DFT results

r²SCAN+rVV10 run on HfZrPtSe6 (hafnium zirconium platinum selenide) (P3m1, trigonal), -1% biaxial strain in the (0001) plane finished: lowest optical phonon frequency at Γ (imaginary shown as negative) = 19.73 cm^-1
MACE-MPA-0 (machine-learned potential) run on AlSnO3 (aluminum tin oxide) (P-31m, trigonal) finished: lowest optical phonon frequency at Γ (imaginary shown as negative) = -80.31 cm^-1